First-principles data

a-Si0.71B0.13Al0.08Y0.08O1.237N0.412 by r²SCAN with HSE06's shift (remark: a learned potential made the glass) => theoretical Tauc gap 5.33 eV, index of refraction at 633 nm 1.654
a-Si29B26N24H21 (mass density 2.261 g cm⁻³) by r²SCAN+rVV10 (remark: a learned potential made the glass) => E-modulus 132 GPa, bond length (mean) 1.826 Å, energy of formation ΔEf -0.372 eV atom⁻¹, hydrostatic pressure P 2.6 GPa
Ti60Ca40 amorphous alloy by r2SCAN (remark: a learned potential made the glass) => mass density (ρ) 2.726 g/cm³, mean coordination number (MCN) 11.9, bond length (mean) 3.307 Å, energy of formation ΔEf 0.269 eV atom⁻¹
a-Si0.35B0.34Al0.31O1.218N0.305 by r²SCAN with HSE06's shift (remark: a learned potential made the glass) => theoretical Tauc gap 6.00 eV, index of refraction at 633 nm 1.621
a-Ge36Te29Se35 (at.%) by r²SCAN+rVV10 (remark: a learned potential made the glass) => mass density (ρ) 4.865 g/cm³, E-modulus 21.4 GPa, mean coordination number (MCN) 2.71, bond length (mean) 2.508 Å, energy of formation ΔEf -0.0825 eV atom⁻¹
a-Si0.82B0.12Al0.06O1.273N0.424 by r²SCAN+rVV10 (remark: a learned potential made the glass) => mass density (ρ) 2.466 g/cm³, E-modulus 100 GPa, average cation CN 3.86, bond length (mean) 1.643 Å, energy of formation ΔEf -2.36 eV atom⁻¹
a-Ge11.5Sb15S73.5 (at.%) by a learned potential => mass density (ρ) 2.967 g/cm³, atom density 35.60 atoms/nm³
amorphous Sb29Ge26Te45 by r²SCAN+rVV10 (remark: a learned potential made the glass) => mass density (ρ) 5.753 g/cm³, E-modulus 27.9 GPa, mean coordination number (MCN) 2.94, bond length (mean) 2.790 Å, energy of formation ΔEf 0.0561 eV atom⁻¹
a-(La2O3)0.51(Nb2O5)0.49 by r²SCAN+rVV10 (remark: a learned potential made the glass) => mass density (ρ) 5.559 g/cm³, E-modulus 75.4 GPa, average cation CN 6.59, bond length (mean) 2.279 Å, energy of formation ΔEf -3.37 eV atom⁻¹
a-Sb8Te64S28 (at.%) by r²SCAN with HSE06's shift (remark: a learned potential made the glass) => index of refraction at 1550 nm 4.120
a-Ga12Ge20Te30S38 (at.%) by r2SCAN (remark: a learned potential made the glass) => static relative permittivity 13.9
amorphous Ge18.5Si15Se66.5 by r²SCAN+D3 (remark: a learned potential made the glass) => per-atom formation energy -0.279 eV atom⁻¹
a-(TiO2)0.9(ZnO)0.1 by r²SCAN+rVV10 (remark: a learned potential made the glass) => mass density (ρ) 4.109 g/cm³, E-modulus 120 GPa, average cation CN 5.63, bond length (mean) 1.946 Å, energy of formation ΔEf -3.17 eV atom⁻¹
a-Ge16Te36S48 (at.%) by r²SCAN with HSE06's shift (remark: a learned potential made the glass) => index of refraction at 1550 nm 3.088
a-Si14Sb28Se58 (at.%) by r²SCAN+rVV10 (remark: a learned potential made the glass) => mass density (ρ) 4.512 g/cm³, E-modulus 17.9 GPa, mean coordination number (MCN) 2.59, bond length (mean) 2.513 Å, energy of formation ΔEf -0.257 eV atom⁻¹
a-(ZrO2)0.53(PbO)0.47 by r²SCAN+rVV10 (remark: a learned potential made the glass) => mass density (ρ) 6.666 g/cm³, E-modulus 56.7 GPa, average cation CN 5.30, bond length (mean) 2.224 Å, energy of formation ΔEf -2.71 eV atom⁻¹
a-(SiO2)0.675(Al2O3)0.166(Y2O3)0.159 by r²SCAN+rVV10 (remark: a learned potential made the glass) => mass density (ρ) 3.230 g/cm³, E-modulus 85.6 GPa, average cation CN 4.65, bond length (mean) 1.894 Å, energy of formation ΔEf -3.23 eV atom⁻¹
a-W45Ti9Mo6B40 (at.%) by r2SCAN (remark: a learned potential made the glass) => mass density (ρ) 13.33 g/cm³, mean coordination number (MCN) 11.4, bond length (mean) 2.586 Å, energy of formation ΔEf -0.0947 eV atom⁻¹
amorphous As18Se49S33 by r2SCAN (remark: a learned potential made the glass) => static relative permittivity 8.27
a-(ZnO)0.833(Ga2O3)0.111(WO3)0.056 by r²SCAN+rVV10 (remark: a learned potential made the glass) => mass density (ρ) 5.624 g/cm³, E-modulus 89.1 GPa, average cation CN 4.26, bond length (mean) 1.953 Å, energy of formation ΔEf -1.72 eV atom⁻¹
a-(Ta2O5)0.37(TiO2)0.519(Nb2O5)0.111 by r²SCAN with HSE06's shift (remark: a learned potential made the glass) => theoretical Tauc gap 4.27 eV, index of refraction at 633 nm 2.194
amorphous Hf55Lu45 oxynitride with 50% N by r²SCAN with HSE06's shift (remark: a learned potential made the glass) => theoretical Tauc gap 3.03 eV, index of refraction at 633 nm 2.405
amorphous Ge9Se50Te41 by r2SCAN (remark: a learned potential made the glass) => static relative permittivity 21.4
a-Ge26Te45S29 (at.%) by r²SCAN+rVV10 (remark: a learned potential made the glass) => mass density (ρ) 4.496 g/cm³, E-modulus 20.3 GPa, mean coordination number (MCN) 2.58, bond length (mean) 2.493 Å, energy of formation ΔEf -0.0867 eV atom⁻¹